Calculations on MgCd2Zn3S6 in P3m1 with PBEsol yield a CBM effective mass of 0.17 m_e. Calculations on the Hf-Au-Ga compound HfAuGa in F-43m with LDA (VWN) yield a CBM effective mass of 0.38 m_e. Calculations on the molybdenum tin lead oxide Mo4Sn3PbO16 in R3 with LDA (remark: doubtful) yield a CBM effective mass of 4.66 m_e. With AK13, we obtain for Ga2 S2 Te2 Zn1 in C2 a CBM effective mass of 0.36 m_e. Calculations on Cs2RhF5 in P4/mmm with HSEsol (remark: doubtful) yield a CBM effective mass of 0.71 m_e. With PBEsol, we obtain for Br1 Cl1 Fr3 H1 in C2/m a CBM effective mass of 0.41 m_e. Calculations on Cu2 Mg1 O2 S2 Sr2 in I4/mmm with r²SCAN yield a CBM effective mass of 0.28 m_e. Calculations on the magnesium lead selenide Mg3PbSe4 in I-42m with r2SCAN+D3(BJ) (remark: doubtful) yield a CBM effective mass of 0.54 m_e. Calculations on the silver barium bromide AgBa2Br5 in C2/c with r²SCAN yield a CBM effective mass of 0.39 m_e. Calculations on BeAg2I2Br2 in Fmm2 with r²SCAN yield a CBM effective mass of 0.29 m_e. Calculations on CsKAgSb in Ama2 with GAM yield a CBM effective mass of 0.20 m_e. Calculations on the lutetium indium bismuth oxide Lu2InBiO6 in R3 with rev-vdW-DF2 yield a CBM effective mass of 0.92 m_e.